Computed values

Formula & Symmetry & Case & Functional & Result & experiment \\
\hline
ScVO3 & Pnma & -0.5% uniaxial strain along [010] & r²SCAN+D3(BJ)-ATM & largest spin moment on one atom 1.590 μB & - \\
TlMnF3 & Pm-3m & - & PBEsol+SOC & largest spin moment on one atom 4.475 μB; largest orbital moment on one atom, in size 0.001 μB & ordered moment = 4.9 μB (cubic perovskite, for Mn, 4.2 K, neutron diffraction) \\